Simulation summary

Compound  Space group  Case  Theory  Remark  Result
Pt₄Mo  I4/mmm  -  PET-OMAD-S (machine-learned potential)  -  formation energy -0.21 eV/atom
Y₈C₃NSe₄  R3̄m  -  HSE06  -  density of states within about 0.4 eV of the Fermi level 0.142 states/eV per atom
Al₆Cu₂RuCo₃  I4mm  -  r2SCAN  -  volume 12.2 Å³/atom
V₂Se₃  C2/m  atomically thin sheet, 1 monolayer  r2SCAN  doubtful: the smearing may have much effect on the result  work function 5.12 eV
TaHfSeTeS₂  Pm  -  r2SCAN+rVV10  -  lattice constant a 6.224 Å; lattice constant b 3.576 Å; lattice constant c 6.397 Å; density 7.360 g/cm³; mean distance to the nearest neighbour 2.565 Å; mean distance from Te to its 3 nearest neighbours 2.843 Å
Ti4CrAlN2  P-6m2  -  PBEsol  -  elastic constant C13 70.92 GPa; elastic constant C33 308.0 GPa; elastic constant C44 68.41 GPa; largest spin moment on one atom 2.166 μB; Poisson's ratio (Hill average) 0.255; longitudinal speed of sound in a polycrystal 7.510 km/s
CoY₇I₁₂  R3̄  Lu incorporated on the Y sublattice (6-fold site), dopant: Lu, 7.14%  r2SCAN  -  calculated widest gap near the Fermi level 0.461 eV; calculated gap between filled and empty levels 0.461 eV
(001) HfAg₂BaSe₄ surface  I222  4.2 Å thick film  optB88-vdW  doubtful: it includes the strain energy of another functional's geometry  surface energy 0.39 J/m2
(001) PtSbAs surface  P2₁/c  12.5 Å thick film  PBEsol  -  density of states within about 0.2 eV of the Fermi level 0.276 states/eV per atom
Ir₂SrBa₃O₈  Amm2  -  r2SCAN  -  density 7.963 g/cm³; mean distance to the nearest neighbour 2.195 Å; lattice constant a 5.659 Å; lattice constant b 5.659 Å; lattice constant c 13.18 Å; mean distance from Ba to its 9 nearest neighbours 2.797 Å
Na2BaMgP2O8  P-3  Sb substituting for P, 12.5% Sb  r2SCAN+D3(BJ)+SOC  -  calculated widest gap near the Fermi level 4.458 eV; calculated gap between filled and empty levels 4.458 eV
TiBaAs₂O₈  P3̄  N incorporated on the O sublattice (4-fold site), 1-in-24 replacement  HSE06  -  calculated gap between filled and empty levels 1.917 eV; net spin moment of the cell 1 μB; largest spin moment on one atom 0.581 μB